We ran PET-OMAD-S (machine-learned potential) on CdHgSe$_{3}$Zn in No. 8 and found that its lowest optical phonon at the zone centre (negative if imaginary) is 29.61 cm⁻¹.